Within PBEsol, rhombohedral SrAl₂ZrO₆ (R32, No. 155) is found to have a volume per atom of 10.2 Å³/atom. orthorhombic Fe₃Pt₂Ni₃ (Pmmm, No. 47) (+4.5% shear strain between [100] and [010]) was studied in PET-OMat-S (machine-learned potential), where its energy relative to the unstrained structure equals 9.581 meV atom⁻¹ and its shear stress τ equals 5.479 GPa. Within PBEsol, monoclinic Au₃Ag₄In₅ (Cm, No. 8) (-2.25% biaxial strain in the (010) plane) (remark: doubtful) is found to have an energy relative to the unstrained structure of 9.309 meV atom⁻¹. trigonal In₂GaP₂Sb (P3m1, No. 156) was studied in PET-OMAD-S (machine-learned potential), where its Voigt–Reuss–Hill shear modulus equals 22.43 GPa, its aggregate Young's modulus Y (VRH) equals 59.31 GPa, its elastic stiffness constant C11 equals 83.12 GPa, its elastic stiffness constant C12 equals 40.70 GPa, its elastic stiffness constant C13 equals 35.69 GPa and its elastic stiffness constant C33 equals 113.7 GPa. tetragonal BaTiO₃ (P4mm, No. 99) (+3.6% shear strain between [110] and [001]) was studied in rev-vdW-DF2 (remark: doubtful: the cells may differ in a second way, such as a distortion that only some of them made, so their differences needn't come from the stated change), where its energy relative to the unstrained structure equals 3.113 meV atom⁻¹ and its shear stress τ equals 3.369 GPa. rhombohedral CoPdSi₄ (R3̄m, No. 166) was studied in LDA (remark: doubtful: it includes the strain energy of another functional's geometry), where its formation enthalpy equals -0.45 eV atom⁻¹. monoclinic SnWO₅ (Pm, No. 6) was studied in PBE, where its volume per atom equals 13.8 Å³/atom. Within LDA, a two-dimensional (2D) nanosheet of Pt₂STe (+0.5% uniaxial strain along a shortest lattice vector) (remark: doubtful) is found to have a work function of 4.81 eV. rhombohedral SrLi₄CTe (R3m, No. 160) was studied in r²SCANh, where its calculated smallest direct gap equals 1.056 eV. Within PBE, hexagonal Ti₆BSi₂ (P6̄2m, No. 189) (-0.8% biaxial strain in the (0001) plane) is found to have a density of states within about 0.2 eV of the Fermi energy of 0.674 states/eV per atom, an energy relative to the unstrained structure of 1.794 meV atom⁻¹ and an avg. in-plane stress (+ = tension) of -2.433 GPa. Al2B4N5Sb (Amm2) was studied in revPBE, where its density of states within about 0.4 eV of the Fermi energy equals 0.156 states/eV per atom. Within HSE06, trigonal Cd₄Zn₂S₃Se₃ (P3m1, No. 156) is found to have a calculated smallest direct gap of 1.812 eV.